At the DFT (LDA) level, WRuN2 (space group P3m1) shows a computed band gap of 0.00 eV. At the PET-OMat-S (machine-learned potential) level, cubic NiFe2 (space group Fm-3m) (remark: without LO-TO splitting) shows a highest-frequency Γ mode without LO–TO splitting of 259 cm-1. According to GFN1-xTB (tight binding), rock-salt InN (space group Fm-3m) (+1.5% biaxial strain in the (001) plane) has an energy relative to the unstrained structure of 6.638 meV/atom and a mean in-plane normal stress in the tension-positive convention of 4.348 GPa. At the DFT (r2SCAN) level, orthorhombic Cr2Co3O8 (space group Cmce) shows a maximum local spin moment of 2.520 μB.